Computed values

[r2SCAN] low-density amorphous InGaZnO₄ (5.24 g/cm³), Zn atom (with a share of the trapped electrons; neighbours O at 1.95, 1.99 and 2.03 Å; nearest metal Ga at 2.47 Å; 1.5 Å from the defect) at an O vacancy holding one H (charge -1; as H on metal; the missing O was bonded to 2 Ga and 1 Zn; nearest metals Zn at 1.5 Å, Ga at 1.7 Å, Ga at 2.1 Å, In at 3.3 Å and In at 3.8 Å) (remark: such values missed their lab check; a learned potential made the glass; metals trap two of the electrons, and in HSE06 such forms are almost never as stable as charge +1): C_Q(⁶⁷Zn) = 9.0 MHz, electric-field-gradient (EFG) asymmetry η = 0.58